* the aqueous reaction HF + GeCl(OH)3 → HCl + GeF(OH)3, undissociated molecules at 1 mol/L in pure water, no explicit solvent: ωB97M-V/SMD//B3LYP-D4 (remark: checked against only a few measurements; the continuum hydrates HF too weakly) reaction free energy at 25 °C 4.4 kJ/mol, reaction energy (electronic, no ZPE or thermal corrections) 11.5 kJ/mol
* transformation of HF plus SiH(SiH3)2(OSiH3) into SiF(SiH3)2(OSiH3) plus H2 under aqueous conditions, 1 M undissociated species in pure water, implicit solvent only: PBE0-D3(BJ)/SMD//B3LYP-D4 (remark: checked against only a few measurements; the continuum hydrates HF too weakly) reaction free energy at 25 °C -94.9 kJ/mol